We ran PBE0-D3(BJ) on the gas-phase reaction cyclo[CH(SiI3)CHCHCHCH] → cyclo[CHCHCHCHCHI] + SiI2 (remark: not checked against measurements) and found that its 298 K enthalpy of reaction is 287.7 kJ/mol and its ΔrS(298 K, 1 bar) is 189 J/(mol K).

We ran optB88-vdW//rev-vdW-DF2 on Ti(N(CH3)2)Cl2 adsorbed on Si/Ti-terminated C54-TiSi2(131) (axes a < b < c) (remark: the same calculation in rev-vdW-DF2 missed its lab check) and found that its formation energy relative to Ti(s), CH4(g), NH3(g), HCl(g) and H2(g) is -5.03 eV.